Computed values

[rev-vdW-DF2] CH₃CH(CH₃)OH on Ir(111) with 2.9 preadsorbed PF₃ per nm², cell cross-section 1.03 nm^2: shortest bond from adsorbate O to surface Ir = 2.23 Å, longest C-C bond length within the adsorbate = 1.52 Å, C-O bond length within the adsorbate = 1.48 Å
[DFT-HSE06] hexagonal La2O3 (P-3m1), interstitial Pd, in the lowest form on its migration path (remark: a rival form or path lies close; not checked against measurements): lowest principal value of the elastic dipole (positive if it expands the crystal) (charge +2, Fermi level at the valence band top) = 8.5 eV, middle principal value of the elastic dipole (positive if it expands the crystal) (charge +2, Fermi level at the valence band top) = 12.3 eV, highest principal value of the elastic dipole (positive if it expands the crystal) (charge +2, Fermi level at the valence band top) = 19.4 eV
[ωB97M-V//ωB97X-D3(BJ)] gas-phase dissociative electron attachment e⁻ + InCp3 → InCp2⁻ + Cp (remark: not checked against measurements): thermochemical threshold energy at 0 K = -0.85 eV
[PBEsol at r2SCAN's lattice] zinc oxide, vacancy–sodium defect pair (V_O–Na_Zn), charge +1, C1 but nearly Cs symmetry, atom: the defect's Na, with 3 O as neighbours: single-atom (Einstein) wavenumber (stiffest axis, with all other atoms held) = 270 cm-1
[HSE06 on r2SCAN geometries] amorphous oxide of Ga and Zn in the atomic ratio 1:1, O atom (bonded to 2 Ga and 1 Zn; 3.39 Å from the defect) at interstitial H (charge +1; as a hydroxyl; nearest metals Ga at 2.4 Å, Zn at 2.4 Å, Ga at 3.0 Å, Zn at 3.1 Å and Zn at 3.5 Å) (remark: such values missed their lab check; a learned potential made the glass): quadrupole coupling C_Q of ¹⁷O = -4.45 MHz
[RPBE on rescaled r2SCAN geometries] Cu (Fm-3m), Zr-F pair (Zr on Cu's site and F on Cu's site), 108-site supercell, 4.24 Å apart, on lattice sites 3.57 Å apart, sharing no host neighbours (remark: the same calculation in r2SCAN missed its lab check on indium's pairs in Cu and Ag; the interaction reaches far, so further shells and periodic images may matter): binding energy (positive if they attract) = -0.080 eV
[PBE0-D3(BJ)//ωB97X-D3(BJ)] gas-phase dissociative electron attachment e⁻ + CoF(iPr-amd) → Co(iPr-amd) + F⁻, iPr-amd: N,N'-diisopropylacetamidinato (remark: not checked against measurements): thermochemical threshold energy at 0 K = 2.36 eV
[HSE06 on r2SCAN geometries] Ge (Fd-3m), In on Ge's site at the 90° Shockley partial, Burgers vector 1/6⟨112⟩, line along ⟨110⟩, glide plane (111), core structure: glide set, with the double-period reconstruction, one defect per 16.1 Å of line (remark: the same calculation in r2SCAN missed its lab check in Si; an electronic state is unsure): binding energy to the dislocation (positive if they attract, charge -1) = 0.63 eV
[DFT-r2SCAN] Ta2C (P-3m1), Sn migration by the vacancy mechanism, on Ta's site, paired with a vacancy of Ta: magnetic moment of Sn (at the transition state) = 0 μB, relaxation volume (at the transition state) = 0.3 Å³, shortest Sn-C distance (at the transition state) = 2.37 Å, shortest Sn-Ta distance (at the transition state) = 2.82 Å
[r2SCAN+rVV10] clean InAs(001)-β2(2×4), neutral Sb atom on As's site, periodic surface cell, 2.96 nm² (remark: this method missed its lab check): segregation energy from the seventh atomic layer to the top atomic layer (negative if favourable) = -0.39 eV, segregation energy from the seventh atomic layer to the third atomic layer (a fourfold site) (negative if favourable) = -0.29 eV, segregation energy from the seventh atomic layer to the third atomic layer (a threefold site next to one anion) (negative if favourable) = -0.44 eV, segregation energy from the seventh atomic layer to the fifth atomic layer (negative if favourable) = -0.13 eV
[rev-vdW-DF2] reaction TiCpCl3* → TiCpCl2* + Cl* on Al-terminated Al3Ti(110) precovered with 2.9 CH3CH(CH2)CH3 per nm², cell cross-section 1.4 nm^2 (remark: this method missed its lab check on clean surfaces' barriers; the layer rearranges into a higher form than its reference, and a lower one may exist; the search may have missed a lower arrangement of the layer; it binds differently on the clean surface): energy of the transition state less that on the clean surface, both relative to the gas = 0.21 eV
[ωB97M-V/SMD//B3LYP-D4] Si-Si scission by HF₂⁻(aq) (Si model cluster: SiH₂(SiH₃)-SiH₃), microsolvated with 1 extra H2O, 1 mol·L⁻¹ etchant, associative (via adduct) (remark: this method missed its lab check; the change with temperature is unreliable; with so few waters the barrier may be far off): Gibbs energy barrier at 80 °C (largest rise from the reactants or any minimum reached first) = 117.5 kJ/mol, log10 of the Eyring rate per bond in s⁻¹ (80 °C, 1 mol/L of etchant) = -4.5
[rev-vdW-DF2] SiCl₄* → SiCl₃* + Cl* step on Si-terminated NiSi₂(111) at a PF₃ precoverage of 1.7 nm⁻², cell cross-section 1.15 nm^2 (remark: this method missed its lab check on clean surfaces' barriers; any barrier to entering the layer is left out; only an estimate, as no saddle converged): energy of the transition state relative to the gas-phase reactant = 0.01 eV
[DFT-r2SCAN] alpha-alumina, silicon–nitrogen defect pair (Si_Al–N_O), charge -2, C1 symmetry, atom: the defect's Si, with 1 N and 2 O as neighbours: single-atom (Einstein) wavenumber (stiffest axis, with all other atoms held) = 632 cm-1, single-atom (Einstein) wavenumber (middle axis, with all other atoms held) = 523 cm-1, single-atom (Einstein) wavenumber (softest axis, with all other atoms held) = 493 cm-1
[ωB97M-V/SMD//B3LYP-D4] the first intermediate in the aqueous cleavage of the Sc-N bond of ScF2(H2O)-NHSc(OH)2(H2O) (a cluster model of ScN) by HF2⁻, 3 further explicit waters, etchant at 1 mol/L, a path on which the metal first binds the new group; at this point: with the bond whole and a new group other than water on the metal: Sc-N Wiberg bond order (bond to the leaving group) = 0.36, intrinsic atomic orbital charge on the central Sc = 1.41 e, intrinsic atomic orbital charge on the leaving N = -1.02 e
[r2SCAN+rVV10] low-cristobalite SiO₂(101) (single-silanol coverage: 4.9 nm⁻²), band of the antisymmetric Mo-Cl stretch of Cl bonded to Mo (one mode per cell) at the reacting site after the step O-H* + MoCl5 → O-MoCl4* + HCl, supercell cross-section 1.6 nm² (remark: not checked against measurements; the product may have lower forms; less sure, as it couples to atoms that were held): infrared intensity (per cell, field normal to the surface) = 1.1 km/mol
[DD-PBE0] an O vacancy holding one H in amorphous Sn-Zn oxide (Sn:Zn = 1:2), mean over sites (remark: a learned potential made the glass; not checked against measurements): reaction energy per H of filling the vacancy from H2 gas (negative if favourable) (charge 0 when empty and +1 when filled, Fermi level at the conduction band minimum) = 0.31 eV, reaction energy per H of filling the vacancy from H2 gas (negative if favourable) (charge +2 when empty and +1 when filled, Fermi level at the conduction band minimum) = -1.12 eV
[DD-r2SCAN] sinoite (disilicon dinitride oxide), silicon-site copper, spin magnetic moments of 2 and 1 μB in charge states -1 and -2, respectively: transition level above valence band (-1/-2) = 3.26 eV, transition level below conduction band (-1/-2) = 4.79 eV
[LAK on r2SCAN geometries] amorphous In-Ga-Zn oxide (In:Ga:Zn = 1:3:6), Zn atom (neighbours O at 2.00, 2.01 and 2.04 Å; H at 1.69 Å; nearest metal Zn at 2.85 Å; 1.69 Å from the defect) at an O vacancy holding one H (charge 0; as H on metal; the missing O was bonded to 1 Ga and 3 Zn; nearest metals Zn at 1.6 Å, Ga at 1.8 Å, Zn at 2.2 Å, Zn at 2.7 Å and Zn at 3.5 Å) (remark: a learned potential made the glass; this form is never the stable one in HSE06): net s spin on the atom (in its PAW sphere) = 0.004 electrons, net p spin on the atom (in its PAW sphere) = 0.004 electrons, net d spin on the atom (in its PAW sphere) = 0.008 electrons
[ωB97M-V/SMD//B3LYP-D4] the aqueous cleavage of the Si-O bond of Si(OSiH3)2(OH)-OH (a cluster model of SiO2) by HF, 3 further explicit waters, etchant at 1 mol/L, associative path (remark: this method missed its lab check): electronic energy of the second transition state relative to the separated reactants (3 H transfers) = -12.8 kJ/mol, electronic energy of the third intermediate relative to the separated reactants (adduct) = -44.5 kJ/mol
[DFT-r2SCAN] an As vacancy near the interface of pseudomorphic In0.5Al0.5As on In0.5Ga0.5As(001), 8.1 Å into the In0.5Al0.5As from interface 2, at a site bonded to 2 Al + 2 In (remark: one site in one model; the defect moves or rebonds away from this site; includes a wider rearrangement of the stack; not converged with the cell's size; the same calculation in HSE06 missed its lab check): effective correlation energy U (charge -2) = -0.15 eV
[r2SCAN ΔSCF] amorphous In-Ga-Zn-O (In:Ga:Zn = 4:1:1), O atom (of a hydroxyl; neighbours Zn at 2.06 Å (which has 4 O), In at 2.28 Å (6 O), In at 2.32 Å (5 O); H at 0.969 Å; 0.97 Å from the defect) at interstitial H (charge -1; as a hydroxyl; nearest metals Zn at 2.4 Å, In at 2.6 Å, In at 2.7 Å, In at 3.0 Å and In at 3.3 Å) (remark: a learned potential made the glass; metals trap two of the electrons, and in HSE06 such forms are almost never as stable as charge +1; includes a lasting rearrangement of the glass; without the cell's charged background, about 0.2 eV higher per unit of positive charge): core-level O 1s binding-energy shift (relative to its element's mean in the defect-free film) = 1.69 eV
[RPBE on r2SCAN+rVV10 geometries] a shorted capacitor of tetragonal (P4mm) PbZr0.5Ti0.5O3 (001) between Ir-ended IrAl(001) electrodes, 16 cation planes thick, ending in (Zr,Ti)O2 below and PbO above, ordered alloy, CsCl-type IrAl strained to fit the film, abrupt single-domain model, polarized toward the top interface (remark: the same calculation in HSE06 missed its lab check; the electrode is strained by up to 5.7%; sensitive to the k-mesh): electron barrier (interface that the polarization points away from) = 1.08 eV, electron barrier (interface that the polarization points toward) = 1.00 eV, hole barrier (interface that the polarization points away from) = 1.41 eV, hole barrier (interface that the polarization points toward) = 1.49 eV
[HSE06 on r2SCAN geometries] Zn2SnO4 (P4122) with Al on 12.5% of the Zn sites (3.1×10²¹ cm⁻³), periodic array of neutral dopants, site beside 6 O, at the undoped r2SCAN lattice, no spin-orbit coupling (remark: this method missed its lab check): optical effective mass along c (undoped host with as many electrons in rigid bands) = 0.556 m_e, optical effective mass perpendicular to c (undoped host with as many electrons in rigid bands) = 0.573 m_e
[DFT-HSE06] three-coordinated Si bonded to one Ge, one O and one Si near the interface of HfO₂/SiO₂ on Si₀.₅Ge₀.₅(001) biaxially strained to Si, 0.7 Å into the Si0.5Ge0.5 from interface 1, the upper (001) face of Si0.5Ge0.5 against SiO2, total charge +1, reaction: Si-H + H on an anion → bare Si + H2 (remark: one path at one site in one model; this method missed its lab check): forward barrier = 0.26 eV, reverse barrier = 0.22 eV, reaction energy (final less initial state) = 0.04 eV
[DFT-HSE06] O-vacancy defect near the interface between GeO₂ and Ge(001), distance to interface 1 = 1.9 Å, in a-GeO₂, Ge coordination number 2 (remark: one site in one model): net spin moment (charge state 0) = 0.00 μB, shortest distance across the vacancy, Ge-Ge (charge state 0) = 2.41 Å
[DFT-r2SCAN] amorphous oxide of In and Ga in the atomic ratio 1:5, O atom (bonded to 3 Ga; 2.02 Å from the defect) at an O vacancy (charge 0; the missing O was bonded to 3 Ga; nearest metals Ga at 1.5 Å, Ga at 1.6 Å, Ga at 2.1 Å, Ga at 3.3 Å and Ga at 3.4 Å) (remark: such values missed their lab check; a learned potential made the glass): quadrupole coupling C_Q of ¹⁷O = -6.48 MHz, field-gradient asymmetry η = 0.68
[DFT-PBEsol] polar o-phase (Pca21) ZrO₂ containing uncompensated O vacancies at a site concentration of 1.56%, (001) film at 0% biaxial strain, Zr32O63 cell, lowest unconstrained path found for polarization reversal in 32 formula units (remark: not checked against measurements; a path that begins at a vacancy wasn't tried): switching barrier = 30.8 meV per formula unit
[DFT-HSE06] monoclinic hafnium oxide (P2₁/c), silicon–lutetium defect pair (Si_Hf–Lu_Hf), charge 0, spin 1/2, about C1 symmetry, nucleus: Hf with 7 O at 2.05 to 2.23 Å, 2.16 Å from the atom with the most spin (remark: a lower, rearranged state exists; the isotropic part lacks core polarization): principal ¹⁷⁷Hf hyperfine value (smallest in size) = -8.74 MHz, principal ¹⁷⁷Hf hyperfine value (middle in size) = -8.93 MHz, principal ¹⁷⁷Hf hyperfine value (largest in size) = -10.2 MHz
[ωB97X-D3(BJ)] gas-phase oxidative addition Ir(EtCp)(CO) + CH3OH → IrH(CH3O)(EtCp)(CO): Hirshfeld charge on the Ir in the product = 0.20 e
[HSE06-D3//r2SCAN+rVV10] SiMe4 adsorbed on fluorinated rutile SnO2(110), with 4.7 terminal F and 4.7 bridging F per nm², non-dissociative adsorption, θ = 0.78 nm⁻² (remark: not checked against measurements; the gap nearly closes, so it's sensitive to the cell and method; depends on the slab's thickness; at best metastable, as a reacted form is lower in r2SCAN+rVV10): adsorption energy (negative if bound) = -0.49 eV
[rev-vdW-DF2] reaction SiH₃SiH₂SiH₂* → SiH₂SiH₂* + SiH₃* on Mo/Si-terminated tetragonal MoSi₂(110) (remark: not checked against measurements; a bond is so stretched that an adsorbate may be little more than its pieces): reaction energy (each species adsorbed separately) = 0.08 eV